{"compound": "Y2GeO5", "space_group": "Cmc2_1", "system": "+1% biaxial strain in the (001) plane", "method": "TASK", "calculated E_g [eV]": 3.94}
{"compound": "SeTe2", "space_group": "P1", "system": "+0.5% biaxial strain in the (001) plane", "method": "HSE06+D3", "cell parameter a [Å]": 4.543, "lattice parameter b [Å]": 7.139, "c [Å]": 7.108, "crystal density [g/cm³]": 5.623, "avg. NN distance r_NN [Å]": 2.615, "shortest Se nearest-neighbour distance [Å]": 2.578}
{"compound": "AuGaSSe", "space_group": "I2_12_12_1", "method": "SevenNet-0 (machine-learned potential)", "remark": "doubtful: it relaxed to a cell whose proportions differ from the given one's by over 8%", "lowest Γ-point phonon frequency excluding acoustic modes (imaginary reported as negative) [1/cm]": 31.30}
{"compound": "Ta5V", "space_group": "Cmmm", "system": "+2.25% biaxial strain in the (010) plane, other dimensions held", "method": "r2SCAN", "near-Fermi-level density of states (DOS, window half-width ≈ 0.2 eV) [states/eV per atom]": 1.431, "strain energy E_s [meV/atom]": 22.61, "mean in-plane normal stress in the tension-positive convention [GPa]": 8.870}
{"compound": "Sr2PtSe", "space_group": "R-3m", "method": "DD-RSH-CAM", "calculated lowest direct band-gap energy E_dir [eV]": 2.095}
{"compound": "AlPS2Se2", "space_group": "P1", "method": "PBEsol", "m_e* [m_e]": 0.64}
{"compound": "Ta2Pt2In", "space_group": "I4/mmm", "method": "HSE06", "calculated E_g [eV]": 0.00}
{"compound": "TiCu2Al", "space_group": "P4mm", "method": "r2SCAN", "cell parameter a [Å]": 2.914, "c [Å]": 6.393, "crystal density [g/cm³]": 6.176, "avg. NN distance r_NN [Å]": 2.536}
{"compound": "Hf3Se2", "space_group": "I4/mmm", "method": "HSE06+D3(BJ)", "incompressibility [GPa]": 101}
{"compound": "CoRu7", "space_group": "Fm-3m", "method": "LDA", "near-Fermi-level density of states (DOS, window half-width ≈ 0.2 eV) [states/eV per atom]": 0.960}
{"compound": "Sr4ZnCdBi4", "space_group": "Cm", "system": "+3.6% biaxial strain in the (001) plane", "method": "MACE-MPA-0 (machine-learned potential)", "strain energy E_s [meV/atom]": 13.68, "mean in-plane normal stress in the tension-positive convention [GPa]": 1.878}
{"compound": "Ta3OsRu2Fe3Zn3", "space_group": "Imm2", "method": "HSE06", "calculated E_g [eV]": 0.00}
{"compound": "BaHfAs2O8", "space_group": "C2/m", "method": "AM05", "remark": "doubtful", "m_e* [m_e]": 0.94}
{"compound": "Mg3Y3CuSi2", "space_group": "P-62m", "method": "r2SCAN", "calculated E_g [eV]": 0.00}
{"compound": "BiSbAs2", "space_group": "R3m", "system": "-0.5% uniaxial strain along [1-100]", "method": "optPBE-vdW", "atomic volume [A^3/atom]": 30.0}
{"compound": "Cs2K2Mg4SbP3", "space_group": "I4mm", "method": "LDA", "remark": "without LO-TO splitting", "highest phonon wavenumber at q = 0 (without LO–TO splitting) [1/cm]": 338}
{"compound": "RhNi2Zn3", "space_group": "P4/mmm", "method": "PBEsol", "elastic stiffness coefficient c33 [GPa]": 246.6, "elastic stiffness coefficient c44 [GPa]": 116.7, "Drude plasma energy ħω_p averaged over directions [eV]": 4.821, "in-plane Drude plasma frequency [eV]": 5.095, "ω_p ∥ c [eV]": 4.220, "direction-averaged ρλ [10⁻¹⁶ Ω m²]": 12.70}
{"compound": "MgZn4Se5", "space_group": "I-4m2", "method": "PBEsol", "ε(0)": 9.7}
{"compound": "Mg3BN3", "space_group": "P4/mmm", "method": "mBJ", "remark": "doubtful", "direction-averaged hole mass m_h (harmonic mean) [m_e]": 1.022}
{"compound": "CrRh4", "space_group": "I4/m", "method": "rMS-RPBEl", "E_form [eV atom⁻¹]": -0.08}
{"compound": "zincblende GaN", "system": "-2% biaxial strain in the (110) plane", "method": "rMS-RPBEl", "calculated lowest direct band-gap energy E_dir [eV]": 1.808, "experimental value": "unstrained GaN (zincblende, F-43m): band gap 3.23 eV (298 K)"}
{"compound": "Ba2CdSbO6", "space_group": "Fm-3m", "method": "vdW-DF2", "E_form [eV atom⁻¹]": -2.14}
{"compound": "CoBiTe", "space_group": "Pmn21", "method": "SevenNet-0 (machine-learned potential)", "remark": "doubtful: it relaxed to a cell whose proportions differ from the given one's by over 8%; without LO-TO splitting", "highest phonon wavenumber at q = 0 (without LO–TO splitting) [1/cm]": 193}
{"compound": "Ba2AuAs", "space_group": "R-3m", "method": "PBEsol", "remark": "doubtful", "direction-averaged hole mass m_h (harmonic mean) [m_e]": 0.702}
{"compound": "Pb5Se4Te", "space_group": "C2/m", "system": "+1.5% uniaxial strain along [001], other dimensions held", "method": "LDA", "strain energy E_s [meV/atom]": 1.567, "longitudinal stress in uniaxial tension (+) or compression (−) [GPa]": 1.191}
{"compound": "Cs2LiIrBr6", "space_group": "P-3m1", "method": "r2SCAN", "E_form [eV atom⁻¹]": -1.49}
{"compound": "Zn6Se2Te3S", "space_group": "P1", "method": "r2SCAN", "m_e* [m_e]": 0.14}
{"compound": "V4Rh", "space_group": "I4/m", "system": "on the lattice of Ta4Rh", "method": "r2SCAN", "remark": "without LO-TO splitting", "highest phonon wavenumber at q = 0 (without LO–TO splitting) [1/cm]": 200}
{"compound": "Li2Ga2S3Se", "space_group": "C2", "method": "PBEsol", "calculated lowest direct band-gap energy E_dir [eV]": 2.736}
{"compound": "Li6PO5I", "space_group": "F-43m", "method": "SevenNet-0+D3(BJ) (machine-learned potential)", "remark": "without LO-TO splitting", "highest phonon wavenumber at q = 0 (without LO–TO splitting) [1/cm]": 991}
{"compound": "L12 AgCu3", "method": "optB88-vdW", "polycrystalline longitudinal sound velocity [km/s]": 4.285, "polycrystalline shear wave velocity [km/s]": 2.029, "θ_D from elastic constants [K]": 283.1}
{"compound": "MgSc3FeCo", "space_group": "I4/mmm", "method": "r2SCAN", "remark": "doubtful: two programs disagree under PBEsol", "near-Fermi-level density of states (DOS, window half-width ≈ 0.4 eV) [states/eV per atom]": 0.461}